{"compound": "Au₂SiSe₃", "space_group": "Cc, #9", "system": "(010) facet", "method": "GGA-PBEsol", "γ_surf [J/m2]": 0.28}
{"compound": "Ca₂HfTiO₆", "space_group": "P2₁/m, #11", "system": "point defect v_O⁰, in the oxygen-rich limit", "method": "r²SCAN", "E_f [eV]": 5.56}
{"compound": "ZnHfN₂", "space_group": "R32, #155", "method": "r²SCAN", "density [g/cm3]": 6.89, "E_compound − E_competing phases [meV per atom]": 191, "cohesive energy Ec [eV atom⁻¹]": 5.34}
{"compound": "KBa2Pt8", "space_group": "P3m1", "method": "r²SCAN", "net spin moment [μB per atom]": 0.00}
{"compound": "MoPt₈", "space_group": "I4/mmm, #139", "method": "r²SCAN", "density [g/cm3]": 20.04, "E_compound − E_competing phases [meV per atom]": -17, "cohesive energy Ec [eV atom⁻¹]": 5.87, "density of states at the Fermi level [per eV per atom]": 0.99}
{"compound": "Pb16HgZr15O48", "space_group": "P1", "method": "a calculation of effective masses (r2SCAN on HSE06's structure, without spin-orbit coupling)", "effective electron mass mn* in the direction of lowest mass [m₀]": 8.25, "electron effective mass for density of states calculations [m₀]": 8.07, "splitting between the lowest and next conduction bands at the conduction band minimum [eV]": 3.44, "smallest vertical gap to the next band up among states near the conduction band edge [eV]": 2.66, "absolute CBM offset between spin channels [eV]": 0.00, "average hole effective mass [m₀]": 1.08}
{"compound": "NdPtSb", "space_group": "F-43m", "method": "HSE", "remark": "4f levels left out", "calculated Eg (direct) [eV]": 0.88}
{"compound": "Ca₈Mn₁₅SiBP₁₅", "space_group": "P1, #1", "method": "r²SCAN", "net spin moment [μB per atom]": 0.12}
{"compound": "Mn₃Pt₅", "space_group": "Cmmm, #65", "method": "r²SCAN", "surface energy for the energetically favored orientation and termination [J/m2]": 1.74, "WF of the most easily formed facet in its most stable termination [eV]": 5.08, "exposed Pt fraction on the most stable surface (top view) [%]": 75}
{"compound": "AlN (aluminium nitride)", "space_group": "Pbca, #61", "method": "r²SCAN", "ΔHf [eV atom⁻¹]": -1.59, "expt.": "AlN (P63mc): formation enthalpy -318 kJ/mol (298.15 K)"}
{"compound": "Zr₂W₃Si", "space_group": "P6₃/mmc, #194", "method": "r²SCAN", "ΔHf [eV atom⁻¹]": -0.29}
{"compound": "Li2Ir", "space_group": "P-3m1", "method": "r²SCAN", "rigidity modulus [GPa]": 26, "Young's modulus of elasticity [GPa]": 70}
{"compound": "B8 baria", "method": "r²SCAN", "splitting between the lowest and next conduction bands at the conduction band minimum [eV]": 2.42, "smallest separation ΔE_min to the next band for near-edge hole states [eV]": 0.00, "hole effective mass in the lightest direction [m₀]": 0.74, "hole effective mass in the heaviest direction [m₀]": 1.80, "absolute VBM offset between spin channels [eV]": 0.00, "splitting between the top two valence bands at the VBM [eV]": 0.92}
{"compound": "NaCaBiWO6", "space_group": "R3", "method": "r²SCAN", "volume per atom [Å3/atom]": 13.7}
{"compound": "Nb₃V₇O₂₀", "space_group": "Cm, #8", "system": "(100) facet", "method": "r²SCAN", "γ_surf [J/m2]": 1.02}
{"compound": "Cu₂NiHfTe₈", "space_group": "P-3m1, #164", "method": "r2SCAN+rVV10", "ΔHf [eV atom⁻¹]": -0.26}
{"compound": "Y2MgCo2", "space_group": "Immm", "method": "r²SCAN", "volume per atom [Å3/atom]": 20.2}
{"compound": "HfGe", "space_group": "Cmcm", "system": "(101) surface", "method": "r2SCAN+rVV10", "vacuum work function [eV]": 4.24}
{"compound": "HfZr₂C₃", "space_group": "Immm, #71", "system": "single copper impurity atom", "method": "r²SCAN", "solution enthalpy ΔH_sol of copper [eV]": 2.06, "solution energy of Cu at the solubility limit [eV]": 2.09, "Cu-induced volume change per dopant atom [Å3]": 9.7, "enthalpy of solution at saturation relative to that from the pure element [eV]": 0.03}
{"compound": "ScHf₂CN₂", "space_group": "P4/nmm, #129", "method": "r²SCAN", "volume per atom [Å3/atom]": 11.8}
{"compound": "Ba₁₆Hf₈S₃₅", "space_group": "P1, #1", "method": "r2SCAN+rVV10", "net spin moment [μB per atom]": 0.00}
{"compound": "ScMoAs₂₂Te₁₂Se₂₄", "space_group": "Pm, #6", "method": "r2SCAN+rVV10", "density [g/cm3]": 5.54, "E_compound − E_competing phases [meV per atom]": 24, "cohesive energy Ec [eV atom⁻¹]": 3.05, "density of states at the Fermi level [per eV per atom]": 0.00}
{"compound": "BeGeP2", "space_group": "I-42d", "method": "r²SCAN", "density [g/cm3]": 3.41, "E_compound − E_competing phases [meV per atom]": -41, "cohesive energy Ec [eV atom⁻¹]": 3.95}
{"compound": "LiTiTa₂N₄", "space_group": "P-3m1, #164", "method": "r²SCAN", "net spin moment [μB per atom]": 0.03}